At the HSE06+D3(BJ) level, the (010) surface of SnGeN2 (Ima2) (3.8 Å film) shows a calculated lowest direct bandgap of 1.996 eV. At the r²SCAN+rVV10 level, a 2D form of 2H-Te$_{2}$W (P6$_{3}$/mmc, hexagonal) (2 layers) shows a cleaving energy of 0.38 J m⁻².